DFT results

| crystal | space group | theory | remark | mixing energy relative to Sc3In2N5 and Sc3Al2N5 in the I4/mmm structure [meV atom⁻¹] |
|---|---|---|---|---|
| ordered Sc0.6Al0.1In0.3N | Amm2, no. 38 | revPBE | doubtful: it includes the strain energy of another functional's geometry | 11.60 |